Computed values

When Nb substituting for Ti in TiSnS2Se2 [P-3m1] (1 in 4) is calculated with r2SCAN+D3(BJ), the a-axis length is 3.636 Å, the c-axis length is 11.94 Å, the doped-site bond distance d_avg, averaged over the 6 nearest neighbours is 2.506 Å and the volume change per atom is 0.180 %.
We ran DFT (LDA) on a (100) slab of Pd5Au4Ag2 [P-1, no. 2] (film thickness 4.8 Å) (remark: doubtful) and found that its mean density of states in a window of roughly ±0.2 eV centred on EF is 0.774 states/eV per atom.
We ran hybrid DFT (HSE06) on Nb2W5C2N5 [P-6m2] (remark: doubtful: it includes the strain energy of another functional's geometry) and found that its enthalpy of formation is -0.5 eV atom⁻¹.
We ran PBEsol+D3(BJ) on an indium dopant on a magnesium site (site 1 of 3) in Mg3Cd2HgTe6 [Cm, no. 8] (1-in-9 replacement) and found that its calculated largest spacing between adjacent energy levels near the Fermi level is 0.759 eV and its calculated energy gap between occupied and unoccupied states is 0.000 eV.
When Se substituting for P (9-fold site) in CaRu6P4 [P-6m2] (1 in 12) is calculated with DFT (r2SCAN), the mean density of states in a window of roughly ±0.4 eV centred on EF is 0.501 states/eV per atom.
We ran vdW-DF3-opt2 on Li2BeGeSe4 [I-4] and found that its cell volume per atom is 21 Å³ per atom.
We ran N12 on RhIn2 [P-62m] and found that its mean density of states in a window of roughly ±0.2 eV centred on EF is 0.316 states/eV per atom.
When a (11-20) slab of silver indium telluride [P3m1, no. 156] (film thickness 4.6 Å) is calculated with DFT (LDA) (remark: doubtful: it includes the strain energy of another functional's geometry), the surface energy σ is 0.3 J/m².